DFT results

crystal	space group	theory	surface energy [J/m²]	work function [eV]
Li₂Ir	P6₃/mmc	r²SCAN, for its lowest face	0.79	4.03